Calculated properties

| compound | space group | case | theory | remark | result |
|---|---|---|---|---|---|
| SnSi4C2Ge3 | Imm2, #44 | - | PET-MAD-S 1.6 (machine-learned potential) | without LO-TO splitting | ω_max(Γ) 712 1/cm |
| ZrIrCoZn(110) | F-43m, #216 | 6.5 Å thin film | r²SCAN | - | surface energy per unit area 2.13 J/m² |
| Mn2Ru5RhGa4 | Cm, #8 | - | GGA-PBEsol | not the ground state | N(E) within ~0.4 eV of EF 0.608 states/eV per atom; DOS spin polarization near EF 23.28 %; maximum atom-resolved spin moment 2.766 Bohr magnetons; alloy formation enthalpy from the Cmmm parent compounds MnRh3Ga2 and MnRu3Ga2 -6.874 meV/atom |
| NiCu3 | I4/mmm | - | GGA-PBEsol | - | N(E) within ~0.4 eV of EF 0.608 states/eV per atom |
| L21 VNi2Ga | - | substitutional Mo on the vanadium site, on 1 of 8 sublattice sites | GGA-PBEsol | - | N(E) within ~0.4 eV of EF 1.028 states/eV per atom |
| CaMgGe(001) | P4/nmm, #129 | 14.6 Å thin film | LDA | doubtful: it includes the strain energy of another functional's geometry | surface energy per unit area 0.62 J/m² |
| Ga2SSeTe | Cm, #8 | substitutional Cl on the Se site, on 1 of 6 sublattice sites | r2SCAN+D3(BJ)-ATM+SOC | - | theoretical max. energy gap near EF 0.925 eV; theoretical E_LUMO − E_HOMO 0.000 eV |
| Pt2NiCu3(100) | C2/m, #12 | 11.7 Å thin film | SevenNet-l3i5 (machine-learned potential) | - | surface energy per unit area 1.87 J/m² |
| NbCu2Zn3 | P4/mmm, #123 | - | LDA | doubtful: it includes the strain energy of another functional's geometry | enthalpy of formation -0.11 eV atom⁻¹ |
| Ag3ZnIn8(111) | Pm-3m, #221 | 7.5 Å thin film | r²SCAN | - | vacuum work function 4.04 eV |
| CsRb2Ag3As2 | R-3m | - | WC | doubtful | hole conductivity effective mass (directional harmonic mean) 0.570 m0 |
| Zr4CN | I41md, #109 | - | HSE | doubtful: it includes the strain energy of another functional's geometry | enthalpy of formation -1.04 eV atom⁻¹ |